Computed values

KAsOF4 (space group P21/c, monoclinic), electron carriers by r2SCAN with spin–orbit coupling => peak τ-scaled power factor σS²/τ at 300 K 3.9 ×10¹⁰ W/(m K² s), peak τ-scaled power factor σS²/τ at 600 K 9.5 ×10¹⁰ W/(m K² s), peak τ-scaled power factor σS²/τ at 900 K 15 ×10¹⁰ W/(m K² s)
CaMgP2Se6 (space group R3, rhombohedral), hole carriers by r2SCAN with spin–orbit coupling => peak τ-scaled power factor σS²/τ at 300 K 12 ×10¹⁰ W/(m K² s), peak τ-scaled power factor σS²/τ at 600 K 17 ×10¹⁰ W/(m K² s), peak τ-scaled power factor σS²/τ at 900 K 22 ×10¹⁰ W/(m K² s)
K2NiF4-type Ba2ZrS4, electron carriers by HSE06 with spin–orbit coupling => peak τ-scaled power factor σS²/τ at 300 K 7.4 ×10¹⁰ W/(m K² s), peak τ-scaled power factor σS²/τ at 600 K 14 ×10¹⁰ W/(m K² s), peak τ-scaled power factor σS²/τ at 900 K 20 ×10¹⁰ W/(m K² s)
cubic CsSnBr3 (space group Pm-3m, cubic), electron carriers by HSE06 with spin–orbit coupling => maximum PF/τ at 300 K with a Seebeck coefficient of at least 100 μV/K in magnitude 1.1 ×10¹⁰ W/(m K² s), maximum PF/τ at 600 K with a Seebeck coefficient of at least 100 μV/K in magnitude 8.5 ×10¹⁰ W/(m K² s)
Ta2Rh2GaSb (space group I-42d, tetragonal), hole carriers by r2SCAN with spin–orbit coupling (remark: The undoped crystal's own electrons and holes change the coefficient by 10 μV/K or more up to 10¹⁹ per cm³ at 900 K, and the second set's often at heavier doping and lower temperature too. Those values, of which some even have their sign reversed, hang on the gap, and on giving electrons and holes the same relaxation time. HSE06 gives these bands a gap of 1.27 eV) => maximum PF/τ at 300 K with a Seebeck coefficient of at least 100 μV/K in magnitude 7.3 ×10¹⁰ W/(m K² s)
ordered ZnSe0.8S0.2 (space group R3m, rhombohedral), electron carriers by HSE06 with spin–orbit coupling => peak τ-scaled power factor σS²/τ at 300 K 1.6 ×10¹⁰ W/(m K² s), peak τ-scaled power factor σS²/τ at 600 K 4.3 ×10¹⁰ W/(m K² s), peak τ-scaled power factor σS²/τ at 900 K 7.5 ×10¹⁰ W/(m K² s)
ordered Sr0.5Ca1.5Ge (space group Pmc21, orthorhombic), electron carriers by r2SCAN with spin–orbit coupling (remark: The undoped crystal's own electrons and holes change the coefficient by 10 μV/K or more up to 10¹⁸ per cm³ at 900 K, and the second set's often at heavier doping and lower temperature too. Those values hang on the gap, and on giving electrons and holes the same relaxation time. r2SCAN usually makes a gap too narrow. HSE06 gives these bands a gap of 0.81 eV) => maximum PF/τ at 300 K with a Seebeck coefficient of at least 100 μV/K in magnitude 3.1 ×10¹⁰ W/(m K² s), maximum PF/τ at 600 K with a Seebeck coefficient of at least 100 μV/K in magnitude 19 ×10¹⁰ W/(m K² s)
LaMg2NbN4 (space group Pmn21, orthorhombic), electron carriers by r2SCAN with spin–orbit coupling => maximum PF/τ at 300 K with a Seebeck coefficient of at least 100 μV/K in magnitude 3.6 ×10¹⁰ W/(m K² s), maximum PF/τ at 600 K with a Seebeck coefficient of at least 100 μV/K in magnitude 11 ×10¹⁰ W/(m K² s)